Computed values

[PBEsol] SrCaScAgTe4 (No. 10) (remark: doubtful: the cell and its end members may not have kept one structure): mixing energy relative to Ca2ScAgTe4 and Sr2ScAgTe4 in the P2/m structure = -10.57 meV atom⁻¹